First-principles data

zinc-blende BeTe(110) surface (6.0 Å film) was studied in HSE, where its EA equals 4.07 eV. Within rVV10, Ge$_{2}$SbGaTe$_{4}$Se (space group P3m1, no. 156) is found to have a calculated energy gap of 0.00 eV. IrPtNi2Si4 (space group Pm) (under -1% of biaxial strain in the (100) plane (on the ordered crystal's own axes)) was studied in GGA-PBE, where its DOS within ~0.4 eV of E$_{F}$ equals 0.270 states/eV per atom. Nb$_{3}$Hf$_{2}$CN$_{4}$ (space group Immm, no. 71) was studied in GGA-PBE, where its calculated energy gap equals 0.00 eV. BiSbSeTe$_{2}$ (space group R3m, no. 160) was studied in PBEsol+D3(BJ), where its single-crystal elastic constant C44 equals 55.69 GPa and its ν$_{VRH}$ equals 0.255. AlGa$_{2}$Li$_{3}$SO$_{5}$ (space group P1, no. 1) was studied in PBE+D3(BJ), where its hole effective mass m$_{h}$* harmonically averaged over directions equals 1.074 m_0. Co$_{3}$Mn$_{3}$SO$_{5}$ (space group P31m, no. 157) was studied in r²SCAN (remark: not the ground state), where its DOS within ~0.4 eV of E$_{F}$ equals 0.539 states/eV per atom, its spin polarization ratio near the Fermi energy equals 15.21 % and its highest spin moment of any atom equals 3.880 μ_B. An atomically thin sheet of Bi$_{3}$SbS$_{2}$Te$_{4}$ (space group Cm, no. 8) (2 layers) was studied in PBE0@PBE (remark: doubtful), where its IP equals 5.39 eV.